Simulation summary

compound & symmetry & method & magnetic moment [μB per atom] \\
\hline
La2Ni2I & P2/m & r2SCAN meta-GGA & 0.0 \\
Na$_{2}$Nb$_{4}$O$_{11}$ & P1 & r2SCAN meta-GGA & 0.0 \\
Au$_{3}$Al & Pm$\bar{3}$m & r2SCAN meta-GGA & 0.0 \\
ZnWTeO$_{6}$ & I222 & r2SCAN meta-GGA & 0.0 \\